Calculated properties

Ba3V2O8 (space group R-3m), (0001) surface | the study of adsorption in HSE06 (starting from r2SCAN's structures) | H adsorption energy (HSE06): 0.68 eV
Al₂GeS (102) surface (space group #122), slab: large | the study of adsorption in HSE06 (starting from r2SCAN+rVV10's structures) | H adsorption energy (HSE06): -0.39 eV
TlMo3Se3 (space group P63/m), (10-10) surface | the study of adsorption in HSE06 (starting from r2SCAN's structures) (remark: at this coverage) | H adsorption energy (HSE06): 0.92 eV | adsorption energy E_ads of OH calculated with the HSE06 hybrid functional: 0.36 eV | HSE06 adsorption energy of H relative to that of OH: 0.56 eV
Al₂GeTe (110) surface (space group #122) | the study of adsorption in HSE06 (starting from r2SCAN+rVV10's structures) | H adsorption energy (HSE06): -0.04 eV
CdZn₂O₃ (010) surface (space group #9) | the study of adsorption in HSE06 (starting from r2SCAN's structures) (remark: at this coverage) | H adsorption energy (HSE06): -0.16 eV
W3B2 (space group P4/mbm), (201) surface | the study of adsorption in HSE06 (starting from r2SCAN's structures) | H adsorption energy (HSE06): -0.782 eV
hexagonal tantalum disilicide (0001) surface | the study of adsorption in HSE06 (starting from r2SCAN's structures) | H adsorption energy (HSE06): -0.439 eV
LaSnO (101) surface (space group #129), slab: large | the study of adsorption in HSE06 (starting from r2SCAN+rVV10's structures) | H adsorption energy (HSE06): -0.01 eV
HfZr₃N₄ (201) surface (space group #65) | the study of adsorption in HSE06 (starting from r2SCAN's structures) | H adsorption energy (HSE06): -0.41 eV | Cl adsorption energy (HSE06): -2.39 eV | ΔΔE_ads(H − Cl) from HSE06 hybrid DFT: 1.98 eV
2H-copper aluminum oxide (10-10) surface (space group #194) | the study of adsorption in HSE06 (starting from r2SCAN's structures) | H adsorption energy (HSE06): 1.14 eV
Cu₄HfTe₄ (101) surface (space group #121) | the study of adsorption in HSE06 (starting from r2SCAN+rVV10's structures) (remark: at this coverage) | H adsorption energy (HSE06): 0.76 eV
Cu9Ag (space group Pmmm), (001) surface | the study of adsorption in HSE06 (starting from r2SCAN's structures) | H adsorption energy (HSE06): -0.17 eV | S adsorption energy (HSE06): -1.64 eV | ΔΔE_ads(H − S) from HSE06 hybrid DFT: 1.47 eV
KAu₄Sn₂ (100) surface (space group #120) | the study of adsorption in HSE06 (starting from r2SCAN's structures) | H adsorption energy (HSE06): -0.08 eV
Y2Mo3O12 (space group Pba2), (100) surface | the study of adsorption in HSE06 (starting from r2SCAN's structures) | H adsorption energy (HSE06): 0.48 eV
LaPt2Al3 (space group P6/mmm), (10-10) surface | the study of adsorption in HSE06 (starting from r2SCAN's structures) | H adsorption energy (HSE06): -0.81 eV | adsorption energy E_ads of CO calculated with the HSE06 hybrid functional: -0.974 eV | HSE06 adsorption energy of H relative to that of CO: 0.16 eV
Ba₂NbO₄ (001) surface (space group #139) | the study of adsorption in HSE06 (starting from r2SCAN's structures) | H adsorption energy (HSE06): -0.522 eV